Computed values

When MoRu4Co3 (space group Cmm2) is calculated with OFR2, the magnetization M is 0.32 μ_B/atom.
When BaMn2F6 (space group P-31m) (↑↑ spin arrangement) is calculated with DFT (PBEsol), the magnetization M is 1.11 μ_B/atom.